HISS run on interstitial-type Si defect near the boundary of a SiO₂ layer on Si₃N₄, 1.8 Å into the amorphous SiO2 from interface 1, bonded to 1 N + 2 O + 1 Si at charge +2, bonded to 2 O + 2 Si at charge 0 (remark: one site in one model; includes a wider rearrangement of the stack; the defect moves or rebonds away from this site; not converged with the cell's size; the same calculation in HSE06 missed its lab check) finished: trap energy E_T − E_V for the +2/0 transition, with respect to the a-Si₃N₄ valence band = 2.13 eV